| Crystal | Functional | Energy difference ΔE with respect to the starting configuration [eV] |
|---|---|---|
| HfO2: monoclinic HfO2 with 1 Al and 1 H added, and 1 Hf and 2 O removed, structure b11b57 | PBEsol | -0.26 |
| GaN: GaN with 1 C, 1 Mg and 1 H added, and 1 Ga and 2 N removed, structure 5ac0a4 | PBEsol | -0.40 |
| Si: silicon with 1 C and 2 Si added, in charge state +2, structure a974c4 | r2SCAN meta-GGA | -0.55 |
| SiC: 4H-SiC with 3 Si added and 2 C removed, structure bea9c8 | PBEsol | -1.14 |
| Cu: the Cu(111) surface with 1 Cl, 2 Cu and 1 S added, structure b65cc6 | PBEsol | -0.77 |
| SiO2: α-quartz with 1 B, 1 Na and 1 H added, and 1 O removed, in charge state +2, structure b1a4ec | r2SCAN meta-GGA | -4.12 |